Calculations on a surface Al atom (bonded to 3 N; 1.8 Å below the adsorbate-free surface's top heavy atom) beside intact adsorbed EtSH on AlN(0001) with 3/4 ML of F (1 ML = one per top-layer Al atom) (coverage 1.00 per nm²) with r²SCAN ΔSCF on r²SCAN+rVV10 geometries (remark: its lab check passed, but had no case like this; the slab has an unscreened polarization field; a bond of the surface opens) yield an Al 2p3/2 core-level shift from the substrate line (final-state part only) of 0.11 eV.